SrHgGeSe$_{4}$(110) surface (Ama2), 2 Se termination above 2 Se and Hg, from the bulk band edges | HSE06 | electron affinity 3.90 eV
Al$_{11}$O$_{15}$N (P1), Al monovacancy, on the 1a site, fractional coordinates 0.27, 0.75, 0.74 | HSE06 | donor level (+1/0) above E$_{v}$ 0.31 eV | donor level (+1/0) below E$_{c}$ 5.65 eV | triple acceptor level (-2/-3) above E$_{v}$ 4.01 eV | triple acceptor level (-2/-3) below E$_{c}$ 1.94 eV